Simulation summary

compound & space group & case & functional & remark & Fermi-contact hyperfine coupling a for silicon-29 [MHz] & ²⁹Si anisotropic hyperfine parameter b (with A∥ = a + 2b) [MHz] \\
\hline
4H-silicon carbide & P6₃mc & Sc–Sc complex (ScSi–ScSi), 4H polytype, charge -1, spin 1/2, on the quasi-cubic site of Si and the quasi-cubic site of Si, about C1 symmetry, nucleus: Si with 4 C at 1.81 to 1.89 Å, 1.81 Å from the atom with the most spin, mean of 2 alike & PBEsol on HSE06 geometries & the isotropic part lacks core polarization & 13.1 & 0.18 \\
diamond cubic silicon & Fd3̄m & Sb–Te complex (SbSi–TeSi), charge 0, spin 1/2, about C3v symmetry, nucleus: Si with 4 Si at 2.34 to 2.36 Å, 5.75 Å from the atom with the most spin, mean of 3 alike & DD-PBE0 on HSE06 geometries & the cell is far too small for this state; the isotropic part lacks core polarization & -21.4 & -0.34 \\